First-principles data

Within harmonic transition-state theory on RPBE//rev-vdW-DF2, the reaction SiHBr* → SiH* + Br* on Si-terminated tetragonal WSi2(112) (remark: the surface itself rearranges) is found to have a log10 of the forward rate constant in s⁻¹ (200 °C) of 10.7, a log10 of the forward rate constant in s⁻¹ (300 °C) of 11.0 and a log10 of the forward rate constant in s⁻¹ (400 °C) of 11.2.

Within r²SCAN on r²SCAN+rVV10 geometries, a V atom (bonded to O and 3 Cl, and to O of the surface) of intact adsorbed VOCl3 on α-cristobalite SiO2(101) with 4.9 single silanols per nm² (coverage 0.61 per nm²) is found to have a Bader charge of V (ground state) of 2.03 e.